Calculated properties

- sapphire (Al2O3), Fe at an interstitial site (Fe(i)), charge 0, spin 1, about S6 symmetry, nucleus: Fe with 2 Al at 2.13 Å and 6 O at 2.13 Å, part of the defect and with the most spin: DD-PBE0 on HSE06 geometries (remark: transition-metal guests' couplings missed their lab check; the orbital term is left out, and may be large) isotropic ⁵⁷Fe hyperfine coupling constant A_iso -33.7 MHz, b(⁵⁷Fe) in A∥ = a + 2b -3.75 MHz
- gas-phase TiCl2Br2 fragmenting into TiCl2Br and atomic bromine: CCSD(T)//ωB97X-D3(BJ) (remark: not checked against measurements; some of this molecule's thresholds have a large triples correction) ΔE_diss(0 K) 3.31 eV
- the gas-phase silylation Mo((CH3)3CN)2(N(CH3)2)2 + SiH4 → Mo((CH3)3CN)2(N(CH3)2)(SiH3) + HN(CH3)2: PBE0-D3(BJ)//ωB97X-D3(BJ) (remark: not checked against measurements) enthalpy of reaction at 298 K 21.5 kJ/mol
- bare W(110), reaction Hf(NMe2)4 → C8H23HfN4* + H* (by C-H scission; Hf(NMe2)4 = tetrakis(dimethylamido)hafnium) at a full inhibitor layer of hexanethiol (bound by HexSH → C6H13S* + ½ H2; 6.1 per nm²), 1.48 nm² cell, gas at 10 Pa: transition-state theory on rev-vdW-DF2//r2SCAN+rVV10 (remark: not checked against measurements; from a constrained structure, not a true saddle; the final products' energy is unknown; the inhibitors move aside, over an unknown barrier; with estimated vibrations) log10(net TOF / s⁻¹) at 150 °C, without competing reactions -133.3, log10(net TOF / s⁻¹) at 250 °C, without competing reactions -109.1, log10(net TOF / s⁻¹) at 350 °C, without competing reactions -92.7